## Li5Pd4Pt (space group No. 187)
phonons alone in PBEsol, at 300 K, with spin-orbit coupling results
phonon contribution to the electrical resistivity at 300 K, including spin-orbit effects: 4.05 μΩ·cm
electronic mean free path ℓ at T = 300 K with spin–orbit interaction: 29.0 nm

## Ta2Mo4C3N3 (space group Imm2)
phonons alone in PBEsol, at 300 K, with spin-orbit coupling results
phonon contribution to the electrical resistivity at 300 K, including spin-orbit effects: 10.57 μΩ·cm
electronic mean free path ℓ at T = 300 K with spin–orbit interaction: 31.2 nm

## CsAu2In3 (space group No. 166)
phonons alone in PBEsol, at 300 K, with spin-orbit coupling results
phonon contribution to the electrical resistivity at 300 K, including spin-orbit effects: 28.85 μΩ·cm
electronic mean free path ℓ at T = 300 K with spin–orbit interaction: 10.1 nm

## Hf3BeB5 (space group No. 189)
phonons alone in PBEsol, at 300 K, with spin-orbit coupling results
phonon contribution to the electrical resistivity at 300 K, including spin-orbit effects: 7.84 μΩ·cm
electronic mean free path ℓ at T = 300 K with spin–orbit interaction: 20.4 nm

## SbPo2Te2 (space group No. 166)
phonons alone in PBEsol, at 300 K, with spin-orbit coupling results
phonon contribution to the electrical resistivity at 300 K, including spin-orbit effects: 35.86 μΩ·cm
electronic mean free path ℓ at T = 300 K with spin–orbit interaction: 4.6 nm

## ScZrPd6 (space group No. 225)
phonons alone in PBEsol, at 300 K, with spin-orbit coupling results
phonon contribution to the electrical resistivity at 300 K, including spin-orbit effects: 6.96 μΩ·cm
electronic mean free path ℓ at T = 300 K with spin–orbit interaction: 39.9 nm

## PdPtBe4 (space group F222)
phonons alone in PBEsol, at 300 K, with spin-orbit coupling results
phonon contribution to the electrical resistivity at 300 K, including spin-orbit effects: 16.82 μΩ·cm
electronic mean free path ℓ at T = 300 K with spin–orbit interaction: 12.6 nm

## WC-type RuB
phonons alone in PBEsol, at 300 K, with spin-orbit coupling results
phonon contribution to the electrical resistivity at 300 K, including spin-orbit effects: 6.27 μΩ·cm
electronic mean free path ℓ at T = 300 K with spin–orbit interaction: 17.5 nm

## Hf3ZrC4 (space group Pm-3m)
phonons alone in PBEsol, at 300 K, with spin-orbit coupling results
phonon contribution to the electrical resistivity at 300 K, including spin-orbit effects: 15.98 μΩ·cm
electronic mean free path ℓ at T = 300 K with spin–orbit interaction: 23.8 nm

## Ti5ReOs4 (space group No. 166)
phonons alone in PBEsol, at 300 K, with spin-orbit coupling results
phonon contribution to the electrical resistivity at 300 K, including spin-orbit effects: 7.66 μΩ·cm
electronic mean free path ℓ at T = 300 K with spin–orbit interaction: 25.9 nm

## Tl2In (space group No. 194)
phonons alone in PBEsol, at 300 K, with spin-orbit coupling results
phonon contribution to the electrical resistivity at 300 K, including spin-orbit effects: 19.89 μΩ·cm
electronic mean free path ℓ at T = 300 K with spin–orbit interaction: 5.9 nm